Computed values

InGa5Te6 (space group Cm), sheet, 2 layers; DFT (LDA); ionization potential: 5.16 eV